First-principles data

We ran r2SCAN+rVV10 on Ca3SbP [Cmcm] and found that its mean atoms-in-molecules (AIM) basin volume for Ca is 16.0 Å3, its mean atoms-in-molecules (AIM) basin volume for Sb is 56.2 Å3 and its mean atoms-in-molecules (AIM) basin volume for P is 44.3 Å3.
When Ho5Au2Bi [I4/mcm] is calculated with r2SCAN, the shear modulus G is 27.1 GPa, the Young's modulus E is 71.8 GPa, the transverse contraction ratio is 0.33, the ρ_calc is 11.3 g/cc, the bulk modulus B is 68.6 GPa and the universal anisotropic index is 0.73.